Computed values

compound  symmetry  system  functional  result
MgCdCu3Sn  P63mc  on the lattice of MgCdCu3Ga  PET-OMAD-S (machine-learned potential)  elastic modulus C44 30.40 GPa; ν_VRH 0.375; polycrystalline longitudinal elastic wave velocity vl 4.913 km/s; polycrystalline shear wave velocity 2.197 km/s; θD from the mean sound velocity 303.4 K
FePd₄Ni₄  I4/mmm  -  PET-OMat-S (machine-learned potential)  elastic modulus C44 99.36 GPa; ν_VRH 0.296; polycrystalline longitudinal elastic wave velocity vl 4.703 km/s; polycrystalline shear wave velocity 2.530 km/s; θD from the mean sound velocity 357.0 K
Ga5Al2N5Sb2  R3m  -  MACE-MPA-0 (machine-learned potential)  elastic modulus C44 6.97 GPa; ν_VRH 0.359
ErNiGa₅  P4/mmm  -  SevenNet-0 (machine-learned potential)  elastic modulus C44 21.20 GPa; ν_VRH 0.357; polycrystalline longitudinal elastic wave velocity vl 3.736 km/s; polycrystalline shear wave velocity 1.762 km/s; θD from the mean sound velocity 227.3 K